Simulation summary

Within r2SCAN, Ce₂PuTaN₅ [Cmc2₁] is found to have a magnetization M of 0.67 μB/atom.
ZrTi₂Au [P4₂/mmc] was studied in r2SCAN, where its magnetization M equals 0.00 μB/atom.
Within r2SCAN+U, Co₂MnV₃(PO₄)₆ [P1] is found to have a magnetization M of 0.39 μB/atom.
Within r2SCAN+U, Na₂Cr(AsO₄)(CO₃) [P2₁/m] is found to have a magnetization M of 0.00 μB/atom.
Within r2SCAN+U, Ca₂CuF₆ [Cmce] is found to have a magnetization M of 0.11 μB/atom.
NiIr [P4/mmm] was studied in r2SCAN, where its magnetization M equals 0.00 μB/atom.
Within r2SCAN, SrRuPdAs₂ [I4̄m2] is found to have a magnetization M of 0.02 μB/atom.
Rb₃AcPu₂O₉ [P3̄m1] was studied in r2SCAN, where its magnetization M equals 0.00 μB/atom.
CoCrSe₂ [Pmm2] was studied in r2SCAN+rVV10, where its magnetization M equals 0.00 μB/atom.
Within r2SCAN, Na₂CaOsO₆ [P2₁/c] is found to have a magnetization M of 0.00 μB/atom.
Within r2SCAN, La₆GaSn₂ [P6̄2m] is found to have a magnetization M of 0.56 μB/atom.
CsNaPuO3 [P21/m] was studied in r2SCAN, where its magnetization M equals 0.67 μB/atom.
Sr₂CoRhO₆ [C2/m] was studied in r2SCAN+U, where its magnetization M equals 0.60 μB/atom.
Within r2SCAN+rVV10, Ba6As2NTe [P21/c] is found to have a magnetization M of 0.10 μB/atom.
LaFeCuSi₂ [I4̄m2] was studied in r2SCAN, where its magnetization M equals 0.00 μB/atom.
Within r2SCAN, NiPd₂Pt₂ [I4/mmm] is found to have a magnetization M of 0.46 μB/atom.
Ca₂YFe₄SbO₁₂ [P1̄] was studied in r2SCAN+U, where its magnetization M equals 0.50 μB/atom.
Li₃RhO₄ [C2/m] was studied in r2SCAN, where its magnetization M equals 0.00 μB/atom.
SrFe₄Am₃O₁₂ [Pm] was studied in r2SCAN+U, where its magnetization M equals 0.85 μB/atom.
Within r2SCAN, Ni₉Al₂Te [P4/mmm] is found to have a magnetization M of 0.15 μB/atom.
ScZrFeCu [F-43m] was studied in r2SCAN, where its magnetization M equals 0.12 μB/atom.
Within r2SCAN, Ba₃Ca₂Ag₄ [C2/m] is found to have a magnetization M of 0.06 μB/atom.
Na₂Tl₂MnO₆ [C2/m] was studied in r2SCAN, where its magnetization M equals 0.00 μB/atom.
CrFe14Co [Cmmm] was studied in r2SCAN, where its magnetization M equals 2.19 μB/atom.